First-principles data

gaseous Ir(EtCp)(cod), cod: 1,5-cyclooctadiene by ωB97M-V//PBE0-D3(BJ) => multiplicity (2S + 1) of the ground state 1
ordered inverse spinel dizinc stannate in P4_122, No. 91, Al_i defect, Δμi = 0 for all elements, relative to the elemental phases by HSE06 (remark: a lower state may be missing; the guest may have taken a host atom's site; not checked against measurements) => formation energy with the Fermi level at midgap -4.78 eV, q minimizing the formation energy E_f(q) at EF = Eg/2 above the VBM 3 e, defect formation energy of the +3 charge state for EF at the valence band edge -9.78 eV
amorphous oxide with a metal composition of In:Ga:Zn = 5:1:6, In atom (bonded to 5 O at 2.06 to 2.22 Å), melt-quench model no. 3, without defects by r2SCAN (remark: such values missed their lab check, which had only other elements; a learned potential made the glass) => ¹¹⁵In quadrupolar coupling constant C_Q 117 MHz, asymmetry parameter of the nuclear quadrupole interaction 0.61
amorphous InGaZnO4 of low density (4.75 g/cm³), In atom (bonded to 6 O; 3.09 Å from the defect) at interstitial H (charge +1; as a hydroxyl; nearest metals Zn at 2.3 Å, Zn at 2.4 Å, In at 2.6 Å, Zn at 2.7 Å and Ga at 2.9 Å) by HSE06 on r2SCAN geometries (remark: such values missed their lab check, which had only other elements; a learned potential made the glass) => ¹¹⁵In quadrupolar coupling constant C_Q 147 MHz
the reactant complex of the gas-phase oxidative addition W(CO)5 + N2H4 → W(NH2)2(CO)5, singlet by r2SCAN-D4//ωB97X-D3(BJ) (remark: not checked against measurements) => enthalpy at 298 K with respect to the infinitely separated reactants -144.5 kJ/mol
4H-carborundum, P_Si-V_Si complex, 4H polytype, charge -1, spin 1, on the hexagonal site of Si and the quasi-cubic site of Si, about Cs symmetry, nucleus: Si with 4 C at 1.82 to 1.90 Å, 1.82 Å from the atom with the most spin, mean of 2 alike by DD-PBE0 on HSE06 geometries (remark: the isotropic part lacks core polarization) => Si-29 contact hyperfine constant 12.8 MHz, ²⁹Si anisotropic HFCC A_aniso (A∥ = A_iso + 2A_aniso) 0.10 MHz
Y in place of Hf at the 180° domain wall on (010) in polar orthorhombic (Pca21) HfO2, with the tetragonal pattern kept and the polar layers in register, at -1% biaxial strain across the polar axis, charge -1, defect at (0, 0, 0) of the non-polar parent's cell, one defect per 53 Å² of wall, wall moving with oxygen staying in its cation tetrahedron by r2SCAN+rVV10 (remark: not checked against measurements) => energy barrier for moving the defect-free domain wall over the same wall area 0.213 eV
reaction ZnCl2(AsH3)(g) + e⁻ → ZnCl2(g) + AsH3⁺(g) + 2e⁻ by CCSD(T)//ωB97X-D3(BJ) (remark: not checked against measurements) => thermodynamic threshold (T = 0 K) 9.98 eV
Cd-doped monoclinic Hf0.5Zr0.5O2 (P21/c) with Cd on 9.38% of cation sites and charge-compensating vacancies on 4.69% of O sites, unstressed, disorder represented by a single Zr15Hf14Cd3O61 quasirandom cell by r2SCAN+rVV10 => mean static dielectric constant at fixed strain 18.7, smallest principal component of the clamped static dielectric tensor 16.4, intermediate principal component of the static permittivity tensor (clamped) 19.2, largest eigenvalue of the static dielectric tensor at fixed strain 20.4
Rh interstitial in hydrogenated amorphous silicon carbonitride (a-SiCN:H, 39 at.% H), q = -1 e, Fermi level in mid-gap, arithmetic mean over the global-minimum sites of the cells by r2SCAN+rVV10 on r2SCAN geometries (remark: not checked against measurements; the glass is a bond-switching model) => solution energy referenced to bulk Rh 1.66 eV, solution energy relative to a free rhodium atom -4.13 eV
AlN(10-10) (clean surface), In atom (in CH3In; bonded to C, and to 2 N of the surface) of reacted InMe3 (split into CH3In (on N) and 2 × CH3 (on Al)), adsorbed at a surface density of 1.08 × 10¹⁴ per cm² by PBEsol ΔSCF on r2SCAN+rVV10 geometries (remark: its lab check passed, but had no case like this; its calibration, in a metal, may not carry over; other products may be lower) => In 3d5/2 core-level binding energy (CLBE, from the surface's pre-adsorption vacuum level, aligned to one measured peak) 450.17 eV
adsorbed H2 on Mo(321) by rev-vdW-DF2 => change in zero-point energy upon adsorption 0.09 eV, net atoms-in-molecules (AIM) charge of the adsorbate -0.19 e, Δφ on adsorption at 1.11 nm² per adsorbate -0.03 eV, highest harmonic vibrational frequency of the adsorbate 2406 1/cm
In-Zn-O in the amorphous phase (In:Zn at. ratio 5:1), O atom (bonded to 3 In and 1 Zn; 3.55 Å from the defect) at an O vacancy holding two H (charge +2; as one H on metal and a hydroxyl; the missing O was bonded to 3 In; nearest metals In at 2.1 Å, In at 2.1 Å, In at 2.3 Å, In at 3.4 Å and In at 3.6 Å) by r2SCAN (remark: not checked against measurements; a learned potential made the glass; includes a lasting rearrangement of the glass; without the cell's charged background, about 0.2 eV higher per unit of positive charge; with the core hole its sign may differ) => initial-state contribution to the O 1s binding energy shift from the average over O atoms in the defect-free film 0.33 eV, O 1s binding energy shift in the initial-state approximation, relative to the same atom without the defect -0.05 eV
wurtzite CoO(0001) with 5.7 bridging OH per nm² (a model of cobalt's native oxide) versus methylated amorphous SiO2 (a model of SiOCH), with 2.8 Si-CH3 and 1.4 OH per nm², initial uptake of tricarbonyl(2,3-dimethylbutadiene)ruthenium with no inhibitor, p_precursor = 10 Pa by transition-state theory on rev-vdW-DF2//r2SCAN+rVV10 (no better than guessing on published processes) (remark: this method missed its lab check on sticking probabilities; first steps on ideal surfaces, not a film's selectivity; one patch of a glass that a learned potential made; the limits are for a further step that takes 1 s or no time; the slab may have a lower form; this approach missed its lab check on selectivity; this method nearly closes the oxide's gap; uptake on SiOCH may be too low; uptake on oxidised Co may be too low) => lower bound on log10 of the oxidized Co:SiOCH uptake-rate ratio at 150 °C 0.9, lower bound on log10 of the oxidized Co:SiOCH uptake-rate ratio at 250 °C 0.6, lower bound on log10 of the oxidized Co:SiOCH uptake-rate ratio at 350 °C 0.6, upper bound on log10(rox-Co/r_SiOCH) at 150 °C 2.4, upper bound on log10(rox-Co/r_SiOCH) at 250 °C 4.2, upper bound on log10(rox-Co/r_SiOCH) at 350 °C 4.0
sinoite (disilicon dinitride oxide), B_Si defect, charge +1, spin 1, about C1 symmetry, nucleus: N with 1 B at 1.65 Å and 2 Si at 1.80 to 1.82 Å, 2.66 Å from the atom with the most spin by PBEsol on HSE06 geometries => isotropic hyperfine parameter A_iso of ¹⁴N 6.70 MHz, dipolar hyperfine coupling T of ¹⁴N (A∥ = A_iso + 2T) 11.9 MHz, CQ(¹⁴N) 1.46 MHz, local spin population from Voronoi analysis 0.510 electrons
otherwise clean Ge(001)-(2×1) surface, reaction PH2* → PH* + H* (decomposition of an adsorbed fragment; the group's H moves to a surface Ge atom that is two bonds from its site, and its P atom bonds to a surface Ge atom that is two bonds from its site) at the two atoms of one dimer (Ge-PH2 and Ge-H), 2.56 nm² surface cell by transition-state theory on RPBE//r2SCAN+rVV10 (remark: r2SCAN+rVV10 missed its lab check on barriers; a bare dimer is flat rather than buckled in some state; a spin crossing wasn't calculated) => base-10 logarithm of the barrier-crossing rate constant in s⁻¹ at 300 °C 1.1, base-10 logarithm of the barrier-crossing rate constant in s⁻¹ at 400 °C 2.8, base-10 logarithm of the barrier-crossing rate constant in s⁻¹ at 500 °C 4.1
clean TiN(100) vs. amorphous Si3N4 (4.3 NH2/nm², 4.3 NH/nm²), initial uptake of RuO4 after the inhibitor thiophene (100 Pa; a layer with a one-molecule gap in each cell wherever it stays), p_precursor = 10 Pa by transition-state theory on optB88-vdW//r2SCAN+rVV10 (no better than guessing on published processes) (remark: r2SCAN+rVV10 missed its lab check on sticking probabilities; first steps on ideal surfaces, not a film's selectivity; one patch of a glass that a learned potential made; the limits are for a further step that takes 1 s or no time; the slab has a lower form; this approach missed its lab check on selectivity) => log₁₀ of uptake rate on TiN(100) over Si3N4 (lower limit, 350 °C) 6.7, upper limit of the common logarithm of the ratio of the uptake rate on the (100) surface of TiN to that on Si3N4 at 350 °C 8.4
amorphous Al2O3 with 7.2 OH/nm², reaction Si2H6 → SiH2(SiH3)* + H*, 1.11 nm² supercell by rev-vdW-DF2//r2SCAN+rVV10 (remark: r2SCAN+rVV10 missed its lab check on barriers; a lower path may exist; one patch of a glass that a learned potential made; the saddle may be that of another motion; the slab has a lower form) => ΔETS (vs. separated reactants) 0.87 eV
Hf0.5Zr0.5O2:Gd (Pca2₁, 6.25% cation-site substitution, 1.56% of O sites vacant for charge balance), one Hf15Zr15Gd2O63 quasi-random supercell as a single-domain (001) film, equibiaxial strain of +2%, Voigt axes set with 1 on the long axis and 3 on the polarization vector counted from the fluorite structure by PBEsol (remark: not checked against measurements) => piezoelectric tensor element e33 -1.97 C/m², piezoelectric tensor element e31 -2.61 C/m², piezoelectric tensor element e32 -1.86 C/m², piezoelectric tensor element e15 -0.53 C/m², piezoelectric tensor element e24 0.50 C/m²
SiF2N(CH3)2_ads → SiFN(CH3)2_ads + F_ads on silicon-terminated TiSi2(111) with the C54 structure by rev-vdW-DF2 => breaking Si-F bond distance at the TS 2.02 Å, imaginary frequency of the transition state (magnitude, rigid slab) 67 1/cm, net Bader charge of the adsorbate at the transition state -0.69 e, ZPE correction to Ea,fwd -0.05 eV
amorphous HfO2 with 6.7 OH/nm², reaction O-HfCl3* + H2O → O-HfCl2(OH)* + HCl (co-reactant's ligand exchange; following O-H* + HfCl4 → O-HfCl3* + HCl; the grafted Hf is bonded to one O and one OH of the surface), 1.19 nm² surface cell by transition-state theory on HSE06-D3(BJ)//r2SCAN+rVV10 (remark: r2SCAN+rVV10 missed its lab check on barriers; one patch of a glass that a learned potential made; the barrier may be largely the molecule's release from another site; the products lie above the transition state) => log10 of the rate in s⁻¹ per unoccupied site for gas-phase reactant at 1 Torr crossing the barrier at 200 °C 1.0, log10 of the rate in s⁻¹ per unoccupied site for gas-phase reactant at 1 Torr crossing the barrier at 300 °C 1.2, log10 of the rate in s⁻¹ per unoccupied site for gas-phase reactant at 1 Torr crossing the barrier at 400 °C 1.4, log10 of the surface reaction rate constant in s⁻¹, starting from the adsorbed state, at 100 °C 0.7, log10 of the surface reaction rate constant in s⁻¹, starting from the adsorbed state, at 200 °C 3.2, log10 of the surface reaction rate constant in s⁻¹, starting from the adsorbed state, at 300 °C 4.8
CaSi in Cmcm, interstitial Cl by LAK + defect scattering theory (remark: not checked against measurements) => average residual resistivity per at.% over crystal directions, dilute limit 23.5 μΩ cm per at.%
amorphous oxide with a metal composition of In:Ga:Zn = 4:1:1, O atom (bonded to 3 In; 3.96 Å from the defect) at an O vacancy holding one H (charge -1; as H on metal; the missing O was bonded to 4 In; nearest metals In at 1.8 Å, In at 2.0 Å, In at 2.6 Å, In at 2.8 Å and In at 3.4 Å) by HSE06 on r2SCAN geometries (remark: such values missed their lab check; a learned potential made the glass; it may ionize in a larger cell; metals trap two of the electrons, and in HSE06 such forms are almost never as stable as charge +1) => oxygen-17 quadrupolar coupling C_Q 4.54 MHz
CHNH2 adspecies on the Si termination of TaSi2(10-12) by rev-vdW-DF2 (remark: the surface itself rearranges) => net atoms-in-molecules (AIM) charge of the adsorbate -1.01 e, Δφ on adsorption at 1.53 nm² per adsorbate -0.41 eV, highest harmonic vibrational frequency of the adsorbate 3414 1/cm
In-Ga-O in the amorphous phase (In:Ga at. ratio 3:1), H atom (neighbours In at 1.83 Å (which has 5 O), In at 1.98 Å (4 O); nearest O at 2.32 and 2.54 Å) at an O vacancy holding two H (charge 0; as two H on metals; the missing O was bonded to 3 In; nearest metals In at 1.9 Å, In at 2.1 Å, In at 2.1 Å, In at 3.7 Å and In at 3.7 Å) by HSE06 on r2SCAN geometries (remark: such values missed their lab check, which had only other elements; a learned potential made the glass) => ²H quadrupole coupling constant C_Q 0.044 MHz, asymmetry parameter of the nuclear quadrupole interaction 0.52
wurtzite AlN with La on 8.33% of the cation sites, (0001) film at +1% biaxial strain, one quasi-random Al44La4N48 cell by LDA (remark: not checked against measurements) => a 3.193 Å, unit-cell dimension along the c axis 5.002 Å
gaseous SnMe2(tBu), name: (tert-butyl)dimethyltin by PBE0-D3(BJ)//ωB97X-D3(BJ) (remark: not checked against measurements) => vertical ionization energy 6.93 eV, IP_ad 6.14 eV, EA_vert 0.96 eV, adiabatic electron affinity 1.58 eV, vertical detachment energy (VDE) of the anion 1.94 eV
H transfer from adsorbed CpH to the Al/Sc-terminated Al3Sc(111) surface to form adsorbed Cp by r2SCAN+rVV10//rev-vdW-DF2 (remark: the same calculation in rev-vdW-DF2 missed its lab check) => Ea from the adsorbed reactant 0.33 eV, transition-state energy referenced to the vapor-phase reactant -0.98 eV
β-Si3N4(0001) bearing 6.0 NH2 groups and 6.0 NH groups per nm², reaction N-MoCl4* + NH3 → N-MoCl3(NH2)* + HCl (co-reactant's ligand exchange; following N-H* + MoCl5 → N-MoCl4* + HCl; the grafted Mo is bonded to one N of the surface; one surface proton has also moved), 1.50 nm² surface cell by transition-state theory on RPBE//r2SCAN+rVV10 (remark: r2SCAN+rVV10 missed its lab check on barriers; the products lie above the transition state) => log10 of the surface reaction rate constant in s⁻¹, starting from the adsorbed state, at 300 °C 5.1, log10 of the surface reaction rate constant in s⁻¹, starting from the adsorbed state, at 400 °C 6.3
dissociation of gas-phase PtCl3⁺ into PtCl2⁺ and Cl by ωB97M-V//ωB97X-D3(BJ) (remark: not checked against measurements) => D(0 K) 2.29 eV
HNCO on hydroxylated α-cristobalite SiO2(101) with 4.9 Q3 silanols per nm², coverage 0.61 per nm², reacted: CH2NO2 (with OH from the surface, on Si) by ωB97M-V//r2SCAN+rVV10 (remark: the same calculation in r2SCAN+rVV10 missed its lab check; other products may be lower) => reactive adsorption energy relative to the gas-phase molecule (negative = exothermic) -0.64 eV
AuAl in P2_1/m, No. 11, 0.2 at.% excess Au, monoclinic angle β = 92° by RPBE + dilute-defect thermodynamics (remark: the same calculation in r2SCAN missed its lab check on diffusion in compounds; a lower path may exist) => effective activation energy at 300 °C of diffusion by the Au vacancy, formation plus migration (across (001)) 2.29 eV, effective activation energy at 300 °C of diffusion by the Al antisite-vacancy pair, formation plus migration (across (001)) 3.97 eV, effective activation energy at 300 °C of diffusion by the Au antisite-vacancy pair, formation plus migration (across (001)) 0.87 eV, effective activation energy at 300 °C of diffusion by the divacancy, formation plus migration (across (001)) 1.89 eV, effective activation energy at 300 °C of diffusion by the Al interstitial, formation plus migration (across (001)) 2.88 eV